LAK run on CoMg2In2 (space group P4/mmm) (remark: doubtful: the cell and its end members may not have kept one structure) finished: energy of mixing from CoIn4 and CoMg4 in the Pm-3m structure = -30.32 meV/atom